Calculated properties

Sc₆Ni₂Pd (Immm) by r²SCAN => bulk modulus 85 GPa
GaSn₂Bi (R3m) by r²SCAN => bulk modulus 42 GPa
RbPd₂Se₃ (P3̄m1) by r²SCAN => bulk modulus 25 GPa
NaGe₂VO₆ (C2/c) by r²SCAN => bulk modulus 98 GPa
FeCo₆Al₅ (P3̄m1) by r²SCAN => bulk modulus 188 GPa
MgHgTe₂ (I4̄2d) by r²SCAN => bulk modulus 38 GPa
BaAg₄Se₃ (Cmcm) by r2SCAN+rVV10 => bulk modulus 53 GPa
pyrochlore Y₂Ge₂O₇ (Fd3̄m) by r²SCAN => bulk modulus 216 GPa
ZrNiSi (Pnma) by r²SCAN => bulk modulus 173 GPa
Ni₁₅PtGe₄ (P4/mmm) by r²SCAN => bulk modulus 211 GPa
SrAu2S2 (I41/amd) by r²SCAN => bulk modulus 42 GPa
Sn₈Te₇Se (R3m) by r²SCAN => bulk modulus 31 GPa